Simulation summary

Task: estimate the DFT-PBEsol result for an isolated sheet of SnVSe$_{4}$ (+1% in-plane uniaxial strain perpendicular to the shortest lattice vector, other dimensions fixed).
Answer: WF 5.45 eV

Task: estimate the DFT-r2SCAN result for an isolated sheet of NbSSe (+4.5% in-plane uniaxial strain perpendicular to the shortest lattice vector, other dimensions fixed) (remark: doubtful).
Answer: WF 5.81 eV

Task: estimate the DFT (LDA) result for an isolated sheet of TiSeTe (remark: doubtful).
Answer: WF 5.21 eV

Q: What does DFT-PBEsol give for an isolated sheet of WNbS$_{4}$?
A: The WF is 5.94 eV.